Computed values

PbSnSSe (P21/m), neutral Pb interstitial, 32-atom cell, from the pure elements
functional: PBEsol
remark: doubtful
formation energy E_f: 2.64 eV

ordered Sn0.4Ge0.6 (Cm), neutral Sn(Ge) center (site 2 of 6), supercell of 30 atoms
functional: HSE06
electronic DOS in a window of about ±0.4 eV centered on the Fermi energy: 0.032 states/eV per atom